rev-vdW-DF2 gives the CHCHCHCHC adsorbate on Ru(10-15) a shortest bond from adsorbate C to surface Ru of 2.03 Å, a shortest bond from adsorbate H to surface Ru of 1.81 Å, a longest C-C bond length within the adsorbate of 1.48 Å and a longest C-H bond length within the adsorbate of 1.22 Å.